Calculated properties

* N₂H₄* dissociation to 2 NH₂* on Ru(101̄5) pre-covered with 8.9 O atoms/nm², 1.35 nm² cell: harmonic transition-state theory on optB88-vdW//rev-vdW-DF2 (remark: the same calculation in rev-vdW-DF2 missed its lab check on clean surfaces' barriers; the layer rearranges into a higher form than its reference, and a lower one may exist; the search may have missed a lower arrangement of the layer; any barrier to entering the layer is left out) log10 of the reaction probability per collision from the gas (300 °C, if the layer doesn't block it) 0.0
* the reaction NH3* → NH2* + H* on Mo(321) precovered with 1.8 acac per nm², 1.67 nm² cell, acac: acetylacetonate: harmonic transition-state theory on optB88-vdW//rev-vdW-DF2 (remark: the same calculation in rev-vdW-DF2 missed its lab check on clean surfaces' barriers; the layer has a lower arrangement that the search missed; any barrier to entering the layer is left out) log10 of the reaction probability per collision from the gas (300 °C, if the layer doesn't block it) 0.0
* N₂H₄* dissociation to 2 NH₂* on Ir(211) pre-covered with 12.8 F atoms/nm², 1.09 nm² cell: harmonic transition-state theory on RPBE//rev-vdW-DF2 (remark: the layer rearranges into a higher form than its reference, and a lower one may exist; any barrier to entering the layer is left out) log10 of the reaction probability per collision from the gas (300 °C, if the layer doesn't block it) 0.0
* the reaction SiH2Cl2* → SiH2Cl* + Cl* on Si-terminated tetragonal WSi2(112) precovered with 18.5 W per nm², 1.24 nm² cell: harmonic transition-state theory on r²SCAN+rVV10//rev-vdW-DF2 (remark: the same calculation in rev-vdW-DF2 missed its lab check on clean surfaces' barriers; the layer is metastable; only an estimate, as no saddle converged; further bonds break past the saddle) log10 of the reaction probability per collision from the gas (300 °C) 0.0